Ta$_{3}$Co$_{5}$B$_{2}$ (tantalum cobalt boride) (space group P4/mbm, #127) / r²SCAN / compression modulus: 260 GPa
B1 Cr3 Fe3 Ge2 (space group P$\bar{6}$2m, #189) / r²SCAN / formation energy from the elements: -0.01 eV/atom
MnAlF$_{7}$ (manganese aluminum fluoride) (space group Pmmn, #59) / r²SCAN+U / average volume per atom: 15.2 A^3/atom
Mn$_{13}$Ir$_{7}$ intermetallic (space group P4/m, #83) / r²SCAN / average volume per atom: 13.9 A^3/atom